Compound; Space group; Case; Method; Average lattice thermal conductivity at room temperature from the Boltzmann transport equation with r2SCAN [W/(m·K)]; Minimum over directions of the lattice thermal conductivity κl at room temperature from r2SCAN Boltzmann transport [W/(m·K)]; κL anisotropy (max/min) at room temperature from the r²SCAN phonon BTE; Mean relative phonon linewidth at room temperature (BTE, r2SCAN) [%]; Wigner coherence term as a fraction of the total lattice thermal conductivity at room temperature (r2SCAN, Boltzmann transport) [%]
Mg5Se4S; Cmc21; temperature: 300; Boltzmann equation in r²SCAN; 10.63; 8.64; 1.49; 0.77; 1.62